{"compound": "Au8 Ca1 Pd4", "space_group": "I4/mmm", "method": "r2SCAN meta-GGA", "shear modulus [GPa]": 32, "Young's modulus [GPa]": 89}
{"compound": "In1 N1 V2", "space_group": "P63/mmc", "method": "r2SCAN meta-GGA", "shear modulus [GPa]": 63, "Young's modulus [GPa]": 162}
{"compound": "Al1 B8 Nb3", "space_group": "P6/mmm", "method": "r2SCAN meta-GGA", "shear modulus [GPa]": 168, "Young's modulus [GPa]": 414}
{"compound": "Au1 Ge16 In16 Te47", "space_group": "Cm", "method": "r2SCAN+rVV10", "shear modulus [GPa]": 15, "Young's modulus [GPa]": 37}
{"compound": "D019 ZrNi3", "space_group": "P63/mmc", "method": "DFT (PBEsol)", "shear modulus [GPa]": 79, "Young's modulus [GPa]": 208}
{"compound": "Al1 Po1 Si1", "space_group": "R-3m", "method": "r2SCAN meta-GGA", "shear modulus [GPa]": 16, "Young's modulus [GPa]": 39}
{"compound": "Ho3GaSe2", "space_group": "Immm", "method": "r2SCAN meta-GGA", "shear modulus [GPa]": 49, "Young's modulus [GPa]": 120}
{"compound": "GaGe2Sb", "space_group": "I-42d", "method": "r2SCAN+rVV10", "shear modulus [GPa]": 40, "Young's modulus [GPa]": 98}
{"compound": "Ca1 Ge1 Ni1", "space_group": "P4/nmm", "method": "r2SCAN meta-GGA", "shear modulus [GPa]": 38, "Young's modulus [GPa]": 96}
{"compound": "Na3 O16 Ti8", "space_group": "Pm", "method": "r2SCAN meta-GGA", "shear modulus [GPa]": 79, "Young's modulus [GPa]": 201}
{"compound": "Bi8 La4 Zn3", "space_group": "I-42m", "method": "r2SCAN+rVV10", "shear modulus [GPa]": 30, "Young's modulus [GPa]": 76}
{"compound": "O1 Pb1 Zr3", "space_group": "Cmcm", "method": "r2SCAN meta-GGA", "shear modulus [GPa]": 43, "Young's modulus [GPa]": 117}